HSE06 + SOC run on Ag3F3O3Se [#146], free holes finished: Seebeck coefficient at 900 K (doping 1e+18 per cm³) = -414 μV/K, Seebeck coefficient at 900 K (doping 1e+19 per cm³) = 454 μV/K, Seebeck coefficient at 900 K (doping 1e+20 per cm³) = 439 μV/K, Seebeck coefficient at 900 K (doping 1e+21 per cm³) = 242 μV/K
r2SCAN + SOC run on CuMgSe3Y [#11], electrons as charge carriers (remark: The undoped crystal's own electrons and holes change the coefficient by 10 μV/K or more up to 10¹⁸ per cm³ at 900 K, and the second set's often at heavier doping and lower temperature too. Those values hang on the gap, and on giving electrons and holes the same relaxation time. r2SCAN usually makes a gap too narrow. HSE06 gives these bands a gap of 1.54 eV) finished: Seebeck coefficient at 900 K (doping 1e+18 per cm³) = -510 μV/K, Seebeck coefficient at 900 K (doping 1e+19 per cm³) = -356 μV/K, Seebeck coefficient at 900 K (doping 1e+20 per cm³) = -173 μV/K
HSE06 + SOC run on La2O2Te [I4/mmm], holes finished: Seebeck coefficient at 900 K (doping 1e+18 per cm³) = 745 μV/K, Seebeck coefficient at 900 K (doping 1e+19 per cm³) = 547 μV/K, Seebeck coefficient at 900 K (doping 1e+20 per cm³) = 353 μV/K, Seebeck coefficient at 900 K (doping 1e+21 per cm³) = 170 μV/K
r2SCAN + SOC run on H3KNO3P [#14], electrons as charge carriers finished: Seebeck coefficient at 900 K (doping 1e+18 per cm³) = -563 μV/K, Seebeck coefficient at 900 K (doping 1e+19 per cm³) = -366 μV/K, Seebeck coefficient at 900 K (doping 1e+20 per cm³) = -180 μV/K
HSE06 + SOC run on In3S8TiY3 [#166], electrons as charge carriers finished: Seebeck coefficient at 900 K (doping 1e+18 per cm³) = 122 μV/K, Seebeck coefficient at 900 K (doping 1e+19 per cm³) = -37 μV/K, Seebeck coefficient at 900 K (doping 1e+20 per cm³) = -226 μV/K, Seebeck coefficient at 900 K (doping 1e+21 per cm³) = -108 μV/K
r2SCAN + SOC run on Cs3F7Ge [#127], free holes finished: Seebeck coefficient at 900 K (doping 1e+18 per cm³) = 856 μV/K, Seebeck coefficient at 900 K (doping 1e+19 per cm³) = 658 μV/K, Seebeck coefficient at 900 K (doping 1e+20 per cm³) = 459 μV/K, Seebeck coefficient at 900 K (doping 1e+21 per cm³) = 258 μV/K
r2SCAN + SOC run on CaAl12O19 [P63/mmc], electrons finished: Seebeck coefficient at 900 K (doping 1e+18 per cm³) = -539 μV/K, Seebeck coefficient at 900 K (doping 1e+19 per cm³) = -342 μV/K, Seebeck coefficient at 900 K (doping 1e+20 per cm³) = -156 μV/K
r2SCAN + SOC run on CuDyOSe [#129], free holes finished: Seebeck coefficient at 900 K (doping 1e+18 per cm³) = 730 μV/K, Seebeck coefficient at 900 K (doping 1e+19 per cm³) = 532 μV/K, Seebeck coefficient at 900 K (doping 1e+20 per cm³) = 337 μV/K, Seebeck coefficient at 900 K (doping 1e+21 per cm³) = 158 μV/K